Simulation summary

Q: What does SevenNet-l3i5 (machine-learned potential) give for NiZnSn2 (P-3m1)?
A: The volume is 20.0 Å³/atom.